DFT results

Calculations on atomic H adsorbed on Ir(211) precovered with 1.6 (Cp) per nm² (1.82 nm² cell) with rev-vdW-DF2 yield a nearest-neighbour H_ads–Ir_surf distance of 1.79 angstrom.